Calculated properties

We ran DD-PBE0 on an H-occupied O vacancy in amorphous In-Ga oxide with In:Ga = 1:1 (averaged across sites) (remark: a learned potential made the glass; not checked against measurements; in r2SCAN it would probably ionise first at some sites) and found that its lowest elementary-step barrier for H leaving a metal to become a hydroxyl, charge +1 is 1.22 eV and its lowest barrier for a single H hop between metal atoms, charge state +1 is 1.59 eV. When V_OH defect (one H inside an O vacancy) in a-In-Ga-Zn-O with In:Ga:Zn = 4:2:3 (averaged across sites) is calculated with r2SCAN (remark: a learned potential made the glass; not checked against measurements; in r2SCAN it would probably ionise first at some sites), the lowest elementary-step barrier for H leaving a metal to become a hydroxyl, charge +1 is 1.13 eV and the lowest barrier for a single H hop between metal atoms, charge state +1 is 1.74 eV. We ran HISS on interstitial hydrogen in amorphous gallium zinc oxide (Ga:Zn = 1:5) (averaged across sites) (remark: a learned potential made the glass; not checked against measurements; a larger cell would probably lower r2SCAN's barrier at most sites) and found that its lowest elementary-step barrier for H leaving a metal to become a hydroxyl, charge -1 is 1.28 eV. We ran HSE06 on an H-occupied O vacancy in amorphous Ga-Zn oxide with Ga:Zn = 2:1 (averaged over 8 sites, each with 3 Ga neighbours) (remark: a learned potential made the glass; not checked against measurements) and found that its lowest elementary-step barrier for H leaving a metal to become a hydroxyl, charge +1 is 1.41 eV and its lowest barrier for a single H hop between metal atoms, charge state +1 is 1.86 eV. When H_i defect in amorphous In-Ga-Zn oxide, cation ratio In:Ga:Zn = 1:2:1 (averaged across sites) is calculated with HSE06 (remark: a learned potential made the glass; not checked against measurements; in r2SCAN it would probably ionise first at some sites), the lowest barrier for a single H hop between metal atoms, charge state -1 is 0.87 eV. When a doubly H-occupied O vacancy in amorphous indium zinc oxide (In/Zn = 1/3) (averaged across sites) is calculated with HSE06 (relaxed in HSE06) (remark: a learned potential made the glass; not checked against measurements; in r2SCAN it would probably ionise first at some sites; a larger cell would probably lower r2SCAN's barrier at some sites), the minimum elementary-step reaction barrier from two metal-coordinated H to one metal-coordinated H plus a hydroxyl (defect charge 0) is 1.29 eV. We ran DD-PBE0 on H at an interstitial site in low-density amorphous InGaZnO4, ρ = 5.24 g cm⁻³ (averaged across sites) (remark: a learned potential made the glass; not checked against measurements; in r2SCAN it would probably ionise first at some sites; a larger cell would probably lower r2SCAN's barrier at some sites) and found that its lowest elementary-step barrier for H leaving a metal to become a hydroxyl, charge -1 is 1.23 eV. We ran HSE06 on an interstitial H2 molecule in 3:1:2 amorphous In-Ga-Zn oxide (ratio In:Ga:Zn) (sites beside voids, averaged) (remark: a learned potential made the glass; not checked against measurements) and found that its minimum activation energy for one-step splitting of H2 into one metal-bonded H and one OH group at charge 0 is 0.57 eV and its lowest single-hop migration barrier of H2 in charge state 0 is 0.95 eV. When an interstitial H2 molecule in amorphous In-Ga-Zn oxide (In:Ga:Zn = 5:1:3) (mean over sites beside voids) is calculated with HISS (remark: a learned potential made the glass; not checked against measurements), the minimum activation energy for one-step splitting of H2 into one metal-bonded H and one OH group at charge 0 is 0.55 eV and the lowest single-hop migration barrier of H2 in charge state 0 is 1.24 eV. When interstitial hydrogen in amorphous indium zinc oxide (In:Zn = 1:5) (average, 4 sites, each with 1 In + 1 Zn around it) is calculated with HSE06 (remark: a learned potential made the glass; not checked against measurements; in r2SCAN it would probably ionise first at some sites; a larger cell would probably lower r2SCAN's barrier at some sites), the lowest barrier for a single H hop between metal atoms, charge state -1 is 0.90 eV. We ran HSE06 on H_i defect in amorphous In-Ga-Zn oxide, cation ratio In:Ga:Zn = 1:4:1 (averaged across sites) (remark: a learned potential made the glass; not checked against measurements; in r2SCAN it would probably ionise first at some sites; a larger cell would probably lower r2SCAN's barrier at some sites) and found that its lowest elementary-step barrier for H leaving a metal to become a hydroxyl, charge -1 is 1.23 eV. When H2 as a molecular interstitial in an amorphous oxide with cation composition In:Ga = 3:1 (sites beside voids, averaged) is calculated with r2SCAN (remark: a learned potential made the glass; not checked against measurements), the minimum activation energy for one-step splitting of H2 into one metal-bonded H and one OH group at charge 0 is 0.59 eV and the lowest single-hop migration barrier of H2 in charge state 0 is 0.79 eV. When interstitial H in amorphous In-Ga-Zn oxide (In:Ga:Zn = 10:1:1) (mean over sites) is calculated with DD-PBE0 (remark: a learned potential made the glass; not checked against measurements; in r2SCAN it would probably ionise first at some sites), the lowest barrier for a single H hop between metal atoms, charge state -1 is 0.85 eV. We ran HSE06 on H_i defect in amorphous In-Ga-Zn oxide, cation ratio In:Ga:Zn = 2:3:1 (average, 5 sites, each with 1 Ga + 1 Zn around it) (remark: a learned potential made the glass; not checked against measurements; in r2SCAN it would probably ionise first at some sites) and found that its lowest barrier for a single H hop between metal atoms, charge state -1 is 0.67 eV. We ran HISS on interstitial H in amorphous Ga-Zn oxide (Ga:Zn = 1:1) (mean over sites) (remark: a learned potential made the glass; not checked against measurements; in r2SCAN it would probably ionise first at some sites; a larger cell would probably lower r2SCAN's barrier at some sites) and found that its lowest elementary-step barrier for H leaving a metal to become a hydroxyl, charge -1 is 1.66 eV. We ran r2SCAN on interstitial hydrogen in amorphous indium gallium oxide (In:Ga = 1:2) (averaged across sites) (remark: a learned potential made the glass; not checked against measurements; in r2SCAN it would probably ionise first at some sites) and found that its lowest barrier for a single H hop between metal atoms, charge state -1 is 0.90 eV. When vacant O site in amorphous In–Ga–Zn oxide (In:Ga:Zn = 3:1:1) (averaged across sites) is calculated with HSE06 (relaxed in HSE06) (remark: a learned potential made the glass; not checked against measurements), the minimum one-hop energy barrier for vacancy migration, charge +2 is 0.57 eV. We ran r2SCAN on an H-occupied O vacancy in amorphous In-Zn oxide with In:Zn = 1:1 (averaged across sites) (remark: a learned potential made the glass; not checked against measurements; only 9 of 21 sites gave a value; in r2SCAN it would probably ionise first at some sites) and found that its lowest barrier for a single H hop between metal atoms, charge state +1 is 1.37 eV. We ran DD-PBE0 on V_OH defect (one H inside an O vacancy) in a-In-Ga-Zn-O with In:Ga:Zn = 2:1:2 (averaged across sites) (remark: a learned potential made the glass; not checked against measurements; in r2SCAN it would probably ionise first at some sites) and found that its lowest elementary-step barrier for H leaving a metal to become a hydroxyl, charge +1 is 1.30 eV. When vacant O site in amorphous In–Ga–Zn oxide (In:Ga:Zn = 4:1:1) (averaged across sites) is calculated with HISS (remark: a learned potential made the glass; not checked against measurements), the minimum one-hop energy barrier for vacancy migration, charge +2 is 0.64 eV. We ran DD-PBE0 on a doubly H-occupied O vacancy in amorphous indium zinc oxide (In/Zn = 1/2) (averaged across sites) (remark: a learned potential made the glass; not checked against measurements) and found that its lowest barrier for a single H hop between metal atoms, charge state 0 is 0.69 eV. When H_i defect in amorphous In-Ga-Zn oxide, cation ratio In:Ga:Zn = 1:3:6 (average, 6 sites, each with 1 Ga + 1 Zn around it) is calculated with HSE06 (remark: a learned potential made the glass; not checked against measurements; in r2SCAN it would probably ionise first at some sites), the lowest barrier for a single H hop between metal atoms, charge state -1 is 0.56 eV. When H_i defect in amorphous In-Ga-Zn oxide, cation ratio In:Ga:Zn = 5:1:6 (averaged across sites) is calculated with HSE06 (remark: a learned potential made the glass; not checked against measurements; in r2SCAN it would probably ionise first at some sites), the lowest barrier for a single H hop between metal atoms, charge state -1 is 0.80 eV. When H_i defect in amorphous In-Ga-Zn oxide, cation ratio In:Ga:Zn = 2:1:3 (averaged across sites) is calculated with HISS (remark: a learned potential made the glass; not checked against measurements), the lowest single-hop barrier for proton transfer to another O, charge +1 is 0.61 eV.